When tetragonal BC₂In₂ [I4/mmm] is calculated with GGA-PBEsol, the formation enthalpy is 0.81 eV/atom.
When ZrIn3 [I4/mmm] (-1.2% biaxial strain in the (001) plane) is calculated with r²SCAN (remark: without LO-TO splitting), the highest phonon wavenumber at q = 0 (without LO–TO splitting) is 196 1/cm.